{"compound": "Hf15TiZn4Ge4C8", "space_group": "P3m1, no. 156", "method": "GGA-PBEsol", "density of states within about 0.4 eV of the Fermi energy [states/eV per atom]": 0.439}
{"compound": "Ta2RuNi5", "space_group": "Cmmm, no. 65", "method": "GGA-PBEsol", "density of states within about 0.4 eV of the Fermi energy [states/eV per atom]": 0.537, "Voigt–Reuss–Hill shear modulus [GPa]": 122.4, "Young's modulus (Voigt–Reuss–Hill average) [GPa]": 316.3, "highest Gamma-point phonon wavenumber of the calculated cell [cm^-1]": 278.3, "Poisson's ratio from the Hill-averaged bulk and shear moduli": 0.292, "isotropic aggregate V_P [km/s]": 5.722}
{"compound": "CaCuGa2Si", "space_group": "C2, no. 5", "method": "N12", "density of states within about 0.4 eV of the Fermi energy [states/eV per atom]": 0.210}
{"compound": "RuPt", "space_group": "P4/nmm", "system": "Zn substituting for Pt, 1 in 16", "method": "GGA-PBEsol", "density of states within about 0.4 eV of the Fermi energy [states/eV per atom]": 0.901}
{"compound": "Hf4Ir3Zn", "space_group": "I4/mmm, no. 139", "method": "BLYP", "density of states within about 0.4 eV of the Fermi energy [states/eV per atom]": 0.590}
{"compound": "Al27Cu2Ni16", "space_group": "R3m", "system": "far pair", "method": "r²SCAN", "density of states within about 0.4 eV of the Fermi energy [states/eV per atom]": 0.237, "pairwise interaction energy ΔE_int (positive = repulsive) [eV]": 0.005}
{"compound": "Ti3W5", "space_group": "C2/m, no. 12", "method": "GGA-PBEsol", "density of states within about 0.4 eV of the Fermi energy [states/eV per atom]": 0.965}
{"compound": "MgTi5Ni6", "space_group": "C2/m, no. 12", "system": "substitutional scandium impurity at the titanium site (ScTi) (site 2 of 3), substituted fraction x = 1/10", "method": "GGA-PBEsol", "density of states within about 0.4 eV of the Fermi energy [states/eV per atom]": 0.992}
{"compound": "Ru3Pd2Ni3Ge8", "space_group": "Pm, no. 6", "system": "neutral ruthenium interstitial (Ru_i), 32 atoms/cell", "method": "r²SCAN", "density of states within about 0.4 eV of the Fermi energy [states/eV per atom]": 0.351}
{"compound": "TaW2Mo5", "space_group": "I4/mmm", "system": "Zr substituting for W, 1 in 8", "method": "r²SCAN", "density of states within about 0.4 eV of the Fermi energy [states/eV per atom]": 0.458}
{"compound": "TiAl3-type Pd3In", "space_group": "I4/mmm, no. 139", "system": "substitutional yttrium impurity at the indium site (YIn), 12.5% Y doping", "method": "r²SCAN", "density of states within about 0.4 eV of the Fermi energy [states/eV per atom]": 0.469}
{"compound": "Ti2CoCu3Al2", "space_group": "Pm, no. 6", "system": "substitutional gallium impurity at the aluminum site (GaAl) (5-fold site), substituted fraction x = 1/8", "method": "r²SCAN", "density of states within about 0.4 eV of the Fermi energy [states/eV per atom]": 0.637}